{"compound": "Pt3Si", "space_group": "C2/m", "experimental value": "Pt3Si (phase not stated): formation enthalpy -210.9 kJ/mol", "method": "rev-vdW-DF2", "formation energy [eV per atom]": -0.49}